The nearest metal to an H on metal at an O vacancy holding one H (charge -1; with two electrons trapped on metals) in amorphous 2:1:2 indium-gallium-zinc oxide was studied in r²SCAN ΔSCF (remark: not checked against measurements; a learned potential made the glass; most sites may ionize in a larger cell; some sites aren't minima in HSE06; some sites include a lasting rearrangement of the glass; most sites are probably less stable than at charge +1), where its 1σ spread of the In 3d core-level binding-energy shift over 10 sites where that atom is In equals 0.18 eV.

The nearest metal to an H on metal at an O vacancy holding one H (charge -1; with two electrons trapped on metals) in amorphous In-Ga-Zn oxide (In:Ga:Zn = 10:1:1) was studied in HSE06 ΔSCF on r²SCAN geometries (remark: not checked against measurements; a learned potential made the glass; most sites may ionize in a larger cell; some sites aren't minima in HSE06; some sites include a lasting rearrangement of the glass; most sites are probably less stable than at charge +1), where its 1σ spread of the In 3d core-level binding-energy shift over 17 sites where that atom is In equals 0.26 eV.

The nearest metal to an H on metal at interstitial H (charge -1) in amorphous 5:1:3 indium-gallium-zinc oxide was studied in r²SCAN ΔSCF (remark: not checked against measurements; a learned potential made the glass; some sites include a lasting rearrangement of the glass; most sites probably have a lower form), where its 1σ spread of the In 3d core-level binding-energy shift over 13 sites where that atom is In equals 0.19 eV and its 1σ spread of the Zn 2p core-level binding-energy shift over 11 sites where that atom is Zn equals 0.17 eV.